Simulation summary

* a-InGaZnO (In:Ga:Zn = 3:1:1), O atom (bonded to 3 In and 1 Ga at 1.91 to 2.38 Å), undefected host, quenched structure no. 8: HSE06 on r2SCAN geometries (remark: such values missed their lab check; a learned potential made the glass) quadrupole coupling C_Q of ¹⁷O 2.92 MHz
* a-InGaZnO (In:Ga:Zn = 1:1:2), O atom (bonded to 1 In, 1 Ga and 1 Zn; 3.65 Å from the defect) at an O vacancy (charge +2; the missing O was bonded to 2 In and 1 Ga; nearest metals In at 2.3 Å, In at 2.3 Å, Ga at 3.2 Å, Ga at 3.3 Å and Ga at 3.3 Å): r2SCAN (remark: not checked against measurements; a learned potential made the glass; includes a lasting rearrangement of the glass; without the cell's charged background, about 0.2 eV higher per unit of positive charge; with the core hole its sign may differ) initial-state O 1s binding-energy shift (relative to its element's mean in the defect-free film) -0.17 eV, initial-state O 1s binding-energy shift (relative to the same atom without the defect) -0.28 eV
* HfC (hafnium carbide) in Fm-3m, Cl bound to the Hf vacancy, Cl in a Hf vacancy surrounded by 5 Hf and 5 C, C host atoms displaced from ideal sites, vacancy creation included, Cl supplied by HCl decomposition to H2, removed Hf to pure Hf: r2SCAN (remark: not checked against measurements) solution energy (without zero-point energy) 7.95 eV, solution energy (with zero-point energy) 7.96 eV
* single N atom on free-standing 1L h-BN with a single B vacancy rimmed by 3 substitutional O atoms: rev-vdW-DF2 on r2SCAN+rVV10 geometries (remark: r2SCAN+rVV10 missed the one such barrier measured; the highest hop lies on one face, not in the crossing; the top is a crossing of two spin states, not a saddle; changing places with one of the sheet's atoms may be far easier; partly strain, at r2SCAN+rVV10's lattice constant) energy relative to the free atom (at the transition state for passing through) 0.56 eV, energy relative to ½ N2 (at the transition state for passing through) 5.67 eV, energy relative to an adatom on the pristine sheet (at the transition state for passing through) 1.07 eV